First-principles data

formula & case & functional & remark & soft TO mode frequency for E ∥ a [cm^-1] & frequency of the soft mode polarized along b [cm^-1] & soft phonon frequency for polarization along c [cm^-1] & soft-mode dielectric strength normalised to the sum over all polar phonons (E ∥ a) & fraction of the b-axis ionic permittivity due to the soft mode & fraction of the c-axis ionic permittivity due to the soft mode \\
\hline
perovskite SrTiO3 with 1 Zr for Ti in 4 formula units & (001) film at +1% biaxial strain, space group P1, pseudocubic axes a ≤ b & GGA-PBEsol & the same calculation in r2SCAN+rVV10 missed its lab check; for one orientation of the dopants; the cell is polar, so this may be a frozen ferroelectric's response; r2SCAN+rVV10 missed a lab check of how strain shifts anatase's soft mode; omits the quantum motion that keeps real SrTiO3 non-polar & 155 & 52 & 150 & 0.14 & 0.15 & 0.10 \\